Calculated properties

At the DFT (PBE) level, neutral interstitial Li in ordered Sn₀.₁₂₅Si₀.₃₇₅Ge₀.₅ (P1) (32-atom cell) shows a maximum host-atom displacement Δr_max of 0.085 angstrom.
According to AM05, a two-dimensional structure of Sb₂S₃ has a CBM depth below vacuum of 4.63 eV.
At the DFT (r2SCAN) level, Rb₂O(112̄0) (R3̄m) (10.7 Å film) (remark: doubtful: it includes the strain energy of another functional's geometry) shows a surface energy γ of 0.30 J m-2.
According to MS2, a sheet of TaWS4 has a N(E) within ~0.4 eV of E_F of 0.418 states/eV per atom.
At the PET-OMat-S (machine-learned potential) level, neutral interstitial C in W₂MoN₃ (P6̄m2) (24-atom cell, from the pure elements) shows a formation energy of 3.00 eV.
According to WC, La2YNbO7 (Ama2) (remark: doubtful) has an electron band mass of 1.70 m_0.
At the DFT (LDA) level, a two-dimensional structure of ordered WS₁.₅Te₀.₅ (Pmn2₁) (2 layers) (remark: doubtful) shows a VBM depth below vacuum of 4.26 eV.
According to DFT (PBE), a neutral vacant Ti site (10-fold site) in Ti₂Ni₂AlP (R3m) (24-atom cell, from the pure elements) has a formation energy of 3.65 eV.
At the DFT (PBEsol) level, Cd substituting for Al in Ge2SbAlTe5 (P3m1) (1 in 4) (remark: doubtful: it includes the strain energy of another functional's geometry) shows a substitution energy E_sub of 0.50 eV.
At the DFT (PBE) level, Mg replacing Ni in K₂NiF₄ (I4/mmm) (1 in 4) shows a net spin magnetic moment per cell of 2 Bohr magnetons and a max. atomic spin moment m_s of 1.642 Bohr magnetons.
According to DFT (LDA), Bi replacing Hf (site 2 of 2) in ordered Hf₀.₇₅Zr₀.₂₅N (Imm2) (6.67% Bi) has a N(E) within ~0.4 eV of E_F of 0.244 states/eV per atom.
According to PBE+D3(BJ), a two-dimensional structure of AlIn₃Sb₂Bi₂ (Fmm2) (1 layer) has a N(E) within ~0.2 eV of E_F of 0.368 states/eV per atom.